DFT results

We ran r2SCAN on MgGeS₃ (space group Pnma) and found that its absorption edge at α = 10 μm⁻¹ is 1.419 eV, its spectral reflectance at 589 nm is 37.06 %, its n(589 nm) is 3.425, its k at 589 nm is 1.480, its n(193 nm) is 2.278 and its k at 193 nm is 2.155. When the calcium platinum aluminum silicide CaPt₂AlSi (space group P4/nmm) is calculated with AM05, the V/N is 18 Å^3/atom. When intermetallic Os₄Pd₅ (space group I4/mmm) is calculated with r2SCAN+rVV10, the V/N is 14 Å^3/atom. When the plutonium silicide Pu₅Si₃ (space group I4/mcm) is calculated with LDA, the density of states within about 0.4 eV of the Fermi energy is 3.042 states/eV per atom, the spin polarization around the Fermi energy is 67.59 % and the maximum local spin moment is 5.110 μ_B. When a two-dimensional structure of Sb₄SSeTe₄ is calculated with PBEsol (remark: doubtful), the ionization energy is 4.9 eV. When the magnesium aluminum gallium oxide Mg₂Al₃GaO₈ (space group R3̄m) is calculated with r2SCAN0, the computed electronic band gap is 7.8 eV. We ran HSE06 on the hafnium vanadium nitride Hf₃V₄N₇ (space group C2/m) and found that its V/N is 10 Å^3/atom. We ran LDA on AlRuCaBaO₆ (space group F4̄3m) (remark: not the ground state) and found that its magnetic moment is 0.1 μ_B/atom. We ran r2SCAN+rVV10 on Al₂Ti₅C₂N (space group R3̄m) and found that its density of states within about 0.2 eV of the Fermi energy is 0.392 states/eV per atom. We ran SevenNet-l3i5 (machine-learned potential) on In2Ga2SeTe3 (space group R3m) (-2.4% biaxial strain in the (0001) plane) and found that its E_strained − E_unstrained is 6.407 meV/atom and its mean in-plane stress σ∥ (positive = tensile) is -1.570 GPa. We ran SCAN on Ga3Te4 (space group C2/m) and found that its density of states within about 0.2 eV of the Fermi energy is 0.233 states/eV per atom. When ordered SnSe₀.₈Te₀.₂ (space group Immm) is calculated with r2SCAN, the V/N is 28 Å^3/atom. We ran HSE06@PBE on a two-dimensional structure of plumbous iodide (in-plane εxx = εyy = +1%) and found that its E_vac − E_CBM is 3.8 eV. When Sb₂Ga₃As₅ (space group Imm2) is calculated with r2SCANh, the computed minimum direct energy gap is 1.803 eV. When HfV2N (space group Cmmm) is calculated with PBEsol (remark: without LO-TO splitting), the highest phonon wavenumber at q = 0 (without LO–TO splitting) is 647 cm-1. When HMnOI (space group Cmc2₁) is calculated with SevenNet-l3i5 (machine-learned potential), the Debye temperature derived from elastic moduli is 230.8 K. We ran r2SCAN on intermetallic Pd₆Cu (space group R3̄) and found that its ρ_calc is 11.49 g/cm³, its average nearest-neighbor distance ⟨dNN⟩ is 2.695 Å, its lattice parameter a is 7.249 Å, its lattice constant c is 6.691 Å and its mean Pd-site bond distance (CN = 12) is 2.739 Å. We ran r2SCAN+rVV10 on H₄NiO₂F₂ (space group C2/m) and found that its mean Ni-site bond distance (CN = 4) is 2.001 Å. We ran r2SCAN+D3(BJ) on p-chloranil (C₆Cl₄O₂) (+1.5% biaxial (001) strain at constant perpendicular cell length) (remark: doubtful) and found that its electron band mass is 4.06 m0. We ran MACE-MPA-0 (machine-learned potential) on the manganese gallium germanide Mn₄GaGe₃ (space group R3) and found that its incompressibility is 111 GPa. We ran AM05+SOC on intermetallic TiMn₄In (space group F4̄3m) (remark: doubtful) and found that its magnetic moment is 1.5 μ_B/atom. When MgZn2-type Os₂Pu (sheared by +2.25% between the [11̄00] and [112̄0] axes) is calculated with r2SCAN, the magnetic moment is 1.4 μ_B/atom. We ran PBEsol on the calcium palladium silicide CaPd₃Si₂ (space group P6/mmm) and found that its formation energy is -0.8 eV/atom. When the cadmium mercury zinc selenide CdHg₃Zn₄Se₈ (space group P3m1) (-1.6% equibiaxial strain in (101̄0)) is calculated with HSE06, the V/N is 26 Å^3/atom. When stannite copper cadmium tin sulphide is calculated with PBEsol, the V/N is 21 Å^3/atom. When HfTi3Sn2 (space group P-3m1) is calculated with MS-B86bl, the V/N is 19 Å^3/atom. We ran rev-vdW-DF2 on boron nitride (space group Fmm2) and found that its computed electronic band gap is 3.4 eV. Experiment gives BN (hexagonal, P63/mmc) a band gap of 6.4 eV (approximate). When the indium thallium fluoride InTlF₆ (space group P3̄) is calculated with B1WC (remark: doubtful: it includes the strain energy of another functional's geometry), the energy relative to the ordered R3̄ structure is -2.135 meV/atom. We ran r2SCAN on intermetallic MnFe₅PtCo (space group Amm2) (P = 5 GPa) and found that its magnetic moment is 2.4 μ_B/atom. When intermetallic NiCu (space group Pm3̄m) is calculated with PBEsol+SOC, the density of states within about 0.2 eV of the Fermi energy is 1.652 states/eV per atom, the maximum local spin moment is 0.158 μ_B and the maximum absolute m_orb over all atomic sites is 0.022 μ_B. When Hf5Ge3 (space group P63/mcm) (-1% biaxial strain in the (0001) plane) is calculated with r2SCAN, the V/N is 19 Å^3/atom. When BNT (space group Cmm2) (using the NaBiSn₂O₆ cell parameters) is calculated with mBJ, the orientationally averaged effective hole mass (harmonic average) is 0.890 m0.